Simulation summary

Rb2KInBr4 in P2/m / MACE-MPA-0 (machine-learned potential) / formation enthalpy: -1.61 eV atom⁻¹